Calculated properties

compound & symmetry & case & theory & remark & result \\
\hline
AlF$_3$ in the amorphous phase & - & reaction Al* + 3 F* + CO(g) → Al vacancy + AlF3(CO)(g) at a top Al atom (originally bonded to 5 F), 1.39 nm² cell & rev-vdW-DF2//r²SCAN+rVV10 & not checked against measurements; one site of one small amorphous model & energy of the overall reaction per atom removed 3.04 eV \\
diamond-cubic Ge & Fd-3m & Sn on Ge's site next to interstitial Li, at the measured lattice, charge +1, C2v symmetry, local vibrational mode: the highest of 3 & r2SCAN & - & isotope shift Δω of the harmonic mode frequency for the ⁶Li defect relative to the ⁷Li defect 25.8 cm⁻¹ \\
bare Ir(111) surface & - & surface Ir atom (bonded to 9 Ir, and to C of the adsorbate; 0.1 Å above the adsorbate-free surface's top heavy atom; one of 3 alike) beside intact adsorbed dicobalt hexacarbonyl tert-butylacetylene, coverage 0.63 per nm² & r²SCAN ΔSCF on r²SCAN+rVV10 geometries & its lab check passed, but had no case like this; partly dissociated, with a bond stretched by over 18%; at best metastable, as a reacted form is lower & Ir 4f7/2 core-level binding energy (CLBE, Fermi-level reference, aligned to one measured peak) 60.75 eV; Ir 4f7/2 CLS relative to the substrate component -0.06 eV; initial-state contribution to the Ir 4f7/2 core-level shift relative to the substrate peak -0.24 eV; Ir 4f7/2 core-level shift from the substrate line (final-state part only) 0.18 eV \\
bare ($\bar{1}$11) surface of monoclinic ZrO$_2$ & - & Zr atom (bonded to 4 N, and to 2 O of the surface) of intact adsorbed Zr(NMe2)4, coverage 0.75 per nm² & r²SCAN+rVV10 & at best metastable, as a reacted form is lower & minimum bond distance r$_{min}$(Zr–N) 2.07 angstrom; longest Zr-N bond distance 2.31 angstrom; minimum Zr–O bond distance to the substrate 2.19 angstrom; maximum Zr–O bond distance to the substrate 2.39 angstrom; height above the topmost non-hydrogen atom of the adsorbate-free surface 1.7 angstrom \\
a free-standing (101) film of 6 cation layers cut from tetragonal (P42/nmc) ZrO2 & - & indexed on a 3.6 × 3.6 × 5.2 Å cell, 1×2 cell, bare, doped with 2 Al for Zr and 1 O vacancy per 91 Å² cell, dopants in the outermost cation layer & PBEsol on r²SCAN+rVV10 geometries & the same calculation in r2SCAN+rVV10 missed its lab check & segregation energy relative to the film center (negative = favorable) -0.299 eV per Al \\
diamond (C) & - & Li$_{\mathrm{C}}$ defect, charge -2, spin 1/2, about C3v symmetry, nucleus: Li with 7 C at 1.70 to 2.40 Å, part of the defect, 1.86 Å from the atom with the most spin & HSE06 & - & p-orbital spin population in the atom's PAW sphere 0.021 electrons; d-projected spin magnetization within the atom's PAW sphere 0.001 electrons \\
V_O + H near the interface of m-HfO$_2$(001) on amorphous SiO$_2$ & - & 0.7 Å into the monoclinic HfO2 from interface 1 & HSE06 & one site in one model; shallow levels aren't counted; the passivant doesn't stay bonded at the defect; includes a wider rearrangement of the stack; its rebonding leaves an atom further out short of a bond; its depth differs with its charge & lowest-energy charge state with the Fermi level at the valence-band maximum of monoclinic HfO$_2$ 3 e; charge state of lowest formation energy, Fermi level at the CBM of monoclinic HfO$_2$ -1 e \\
β-Si$_3$N$_4$(0001) surface terminated with 6.0 NH$_2$ and 6.0 NH per nm² & - & band of the antisymmetric C-H stretch of CH3 bonded to N (the lower in wavenumber of 2 such; 2 modes per cell) at the reacting site after the step N-H* + Mo(NtBu)2(NMe2)2 → N-Mo(NtBu)2(NMe2)* + HNMe2, 1.5 nm² cell & PBEsol & not checked against measurements; the product may have lower forms & infrared intensity I$_⊥$ (per cell, field perpendicular to the surface plane) 15 km/mol \\
hydroxylated (0001) slab of hexagonal La$_2$O$_3$ (OH coverage: 10.0 nm⁻²) & - & C atom (bonded to 3 H and C; one of 2 alike) of intact adsorbed acetylacetone (enol), coverage 0.83 per nm² & HSE06 ΔSCF on r²SCAN+rVV10 geometries & its lab check passed, but had no case like this; one of several forms of this termination; the surface is metastable, as it has a lower form; at best metastable, as a reacted form is lower; a bond of the surface opens; a little less sure, as it converged slowly & binding energy E$_b$ of the carbon 1s level with respect to the vacuum level of the surface without adsorbates (calibrated to one measured line) 288.67 eV \\
S diffusion along the (11$\bar{2}$4)[1$\bar{1}$00] symmetric tilt grain boundary in hcp Ru & - & - & r2SCAN & this method missed its lab check & relative energy of substitutional S, referenced to the most stable S state there 0.05 eV; relative stability of the S_Ru–V_Ru pair (energy above the most stable S state there) 1.15 eV; ΔE$_{int}$ for S (interstitial or interstitialcy, relative to the most stable S state there) 0.00 eV \\
4H-SiC & P63mc & Si on C's site next to Ti on Si's site, 4H polytype, charge -1, spin 1/2, on the quasi-cubic site of C and the quasi-cubic site of Si, about Cs symmetry, nucleus: Si with 3 Si at 2.17 Å and 1 Ti at 2.35 Å, part of the defect, 2.35 Å from the atom with the most spin & HSE06 & the isotropic part lacks core polarization & Si-29 contact hyperfine constant 28.0 MHz; A$_{dip}$(²⁹Si) (A∥ = A$_{iso}$ + 2A_dip) 0.45 MHz \\
diffusion of the interstitial H along the (10-12) twin boundary in WC-type TaN & - & - & PBEsol & not checked against measurements & E$_{segr}$ vs the same defect in bulk TaN (<0 = bound) -1.33 eV \\
one H atom on free-standing monolayer 1H-WS$_2$ lacking two S atoms, one from each face and as near each other as possible & - & - & HSE06-D3(BJ) on r²SCAN+rVV10 geometries & r2SCAN+rVV10 missed the one such barrier measured; only between two bound sites, not for getting free; leaving the opening costs more; partly strain, at r2SCAN+rVV10's lattice constant & penetration barrier through the sheet from the landing site 0.58 eV \\
Cl-terminated Si$_{0.5}$Ge$_{0.5}$(100)-(2×1) (one Cl per dimer atom) & - & band of the Si-Cl stretch of Cl bonded to Si (4 modes per cell), 1.2 nm² cell & rev-vdW-DF2 & not checked against measurements; one random arrangement of the alloy & infrared intensity I$_⊥$ (per cell, field perpendicular to the surface plane) 52 km/mol \\
diamond cubic Si & - & nearest-neighbor Sn$_{\mathrm{Si}}$–Co$_{\mathrm{i}}$ pair, charge +1, spin 1, about C2v symmetry, nucleus: Si with 4 Si at 2.35 to 2.36 Å, 4.48 Å from the atom with the most spin, mean of 2 alike & HSE06 & - & site spin magnetisation (Voronoi-cell integration) 0.005 electrons; site-projected net spin of s character (PAW sphere) 0.001 electrons; p-orbital spin population in the atom's PAW sphere 0.002 electrons \\
interstitial C near the interface of amorphous HfO2 on amorphous InGaZn4O7 & - & 1.1 Å into the amorphous InGaZn4O7 from interface 2, bonded to 3 O at charge +4, bonded to 1 In + 2 O at charge 0 & HSE06 & one site in one model; the defect moves or rebonds away from this site; this method missed its lab check & isotropic C$\bar{1}$3 HFC of the atom with the most spin, q = +1 2.7 MHz \\
Hf adatom on bare ZrN(100) & - & - & rev-vdW-DF2 & the same calculation in r2SCAN+rVV10 missed its lab check on metal adatoms; the program warned about an electronic state & adsorption energy relative to the free atom (negative = bound) -4.106 eV \\
bare r-SnO$_2$(110) (rutile phase) & - & N atom (in C9H17HfN2; bonded to 2 C and Hf; N-C 1.41 to 1.44 Å, N-Hf 2.12 Å) of reacted HfCp(NMe2)3 (split into C9H17HfN2 (on O) and C2H6N (on Sn)), coverage 0.78 per nm² & HSE06 ΔSCF on r²SCAN+rVV10 geometries & its lab check passed, but had no case like this; other products may be lower & binding energy E$_b$ of the nitrogen 1s level with respect to the vacuum level of the surface without adsorbates (calibrated to one measured line) 403.89 eV \\
a-InGaO (In:Ga = 1:5) & - & O atom (bonded to 3 Ga; 2.88 Å from the defect) (the higher in shift of 2 such) at an O vacancy holding two H (charge 0; as two H on metals; the missing O was bonded to 3 Ga; nearest metals Ga at 1.9 Å, Ga at 1.9 Å, Ga at 2.1 Å, Ga at 3.1 Å and Ga at 3.6 Å) & r2SCAN & not checked against measurements; a learned potential made the glass; with the core hole its sign may differ & initial-state O 1s core-level binding energy shift relative to the O average in the defect-free film 0.59 eV; initial-state oxygen 1s core-electron binding energy minus that of the same atom without the defect 0.06 eV \\
NbHCl$_4$ + H$_2$ → NbH$_2$Cl$_3$ + HCl (gas-phase protonolysis) & - & - & ωB97X-D3(BJ) & - & S(products) − S(reactants) at 298 K and 1 bar 40.1 J/(mol K); zero-point energy difference (products minus reactants) 4.0 kJ mol⁻¹ \\
gaseous Ta(OEt)3 & - & name: triethoxotantalum & G0W0@ωB97X-D3(BJ)//ωB97X-D3(BJ) & not checked against measurements & binding energy of the occupied level numbered 13 from the HOMO, degenerate sets counted once 20.4 eV; binding energy of the occupied level numbered 14 from the HOMO, degenerate sets counted once 24.0 eV; binding energy of the occupied level numbered 15 from the HOMO, degenerate sets counted once 30.3 eV \\
the reaction CH2CH* → C2H2* + H* on Al/Cu-terminated θ-CuAl2(101) & - & - & r²SCAN+rVV10//rev-vdW-DF2 & the same calculation in rev-vdW-DF2 missed its lab check & activation energy from the adsorbed reactant 1.20 eV \\
pristine (110) surface of rutile GeO$_2$ & - & ordered monolayer of the sulfonic acid C18H38O3S (R-SO3H → RSO3* + H*, R = octadecyl, H* on a surface anion), 2.8 molecules per nm², 1 per cell & rev-vdW-DF2 & this kind of calculation missed its lab check; sensitive to the slab's thickness; such changes were mostly too negative & ΔΦ (vacuum level shift, no band bending) -1.91 eV \\
hexagonal BN & #186 & wurtzite structure, in shear on (10-10) along [-12-10], other stresses relaxed & RPBE & the same calculation in r2SCAN missed its lab check & ideal shear strength (ISS) taken as the first peak in true stress 66.6 GPa \\
P atom inserted into amorphous TiB$_2$ & - & relaxed from the largest voids, mean over sites & r2SCAN & this method missed its lab check; a learned potential made the glass; the glass settled further at some sites; single hops understate the barrier to diffusion & minimum single-hop barrier 1.68 eV \\
zinc blende AlN doped with 8.33% Sb on the cation sites & - & stress-free, one quasi-random Al44Sb4N48 cell & r2SCAN & not checked against measurements & lattice constant a 4.432 angstrom \\
amorphous In-Zn oxide (In:Zn = 1:5) & - & O atom (bonded to 4 Zn at 1.97 to 2.05 Å), defect-free, quenched sample 5 & r2SCAN & such values missed their lab check; a learned potential made the glass & oxygen-17 quadrupolar coupling C_Q 4.35 MHz; electric-field-gradient (EFG) asymmetry η 0.61 \\
gaseous Zn(NHMe)2 & - & name: bis(methylamido)zinc & G0W0@ωB97X-D3(BJ)//ωB97X-D3(BJ) & not checked against measurements & binding energy of the occupied level numbered 8 from the HOMO, degenerate sets counted once 15.5 eV; binding energy of the occupied level numbered 9 from the HOMO, degenerate sets counted once 16.8 eV; binding energy of the occupied level numbered 10 from the HOMO, degenerate sets counted once 16.9 eV; binding energy of the occupied level numbered 11 from the HOMO, degenerate sets counted once 17.3 eV; binding energy of the occupied level numbered 12 from the HOMO, degenerate sets counted once 21.2 eV; binding energy of the occupied level numbered 13 from the HOMO, degenerate sets counted once 21.3 eV \\
subsurface interstitial P under the Si/Ti-terminated Ti5Si3(0001) surface & - & 2.1 P atoms/nm², most stable site 2.15 to 4.3 Å deep & rev-vdW-DF2 & - & height of the phosphorus atom over the uppermost atoms of the pristine surface -3.81 angstrom; shortest P–Ti distance 2.36 angstrom; Bader charge of the phosphorus atom -1.48 e \\
a shorted capacitor of polar (Pca21) Hf0.5Zr0.5O2 (001) between Ta-ended TaN(111) electrodes & - & 8 cation planes thick, ordered alloy, rock-salt TaN strained to fit the film, abrupt single-domain model, polarization counted from cubic fluorite, with 1/2 H added for each outermost cation at its top interface & r²SCAN+rVV10 & not checked against measurements; an electrode reconstructed & ferroelectric modulation of the two-interface mean electron barrier (P↑ minus P↓) -0.38 eV; energy difference between the two polarisation directions (upward minus downward) -0.26 J/m^2; voltage on the top electrode that equalizes the depths of the two ferroelectric wells, to first order 0.22 V \\
In-Ga-Zn oxide (amorphous, 2:3:1 metal atomic ratio) & - & O atom (bonded to 3 In; 3.62 Å from the defect) at interstitial H (charge -1; as a hydroxyl; nearest metals In at 2.6 Å, Ga at 2.8 Å, In at 2.9 Å, Ga at 3.0 Å and In at 3.1 Å) & HSE06 on r²SCAN geometries & such values missed their lab check; a learned potential made the glass; metals trap two of the electrons, and in HSE06 such forms are almost never as stable as charge +1; includes a lasting rearrangement of the glass & oxygen-17 quadrupolar coupling C_Q 5.59 MHz \\
ferroelectric LiO$_3$Ta & - & Sr$_{\mathrm{Ta}}$ defect & r²SCAN with HSE06 band edges + a polaron self-interaction correction & such peaks were too low in GaN & luminescence band maximum for radiative capture of an electron by the defect with charge -2 2.20 eV \\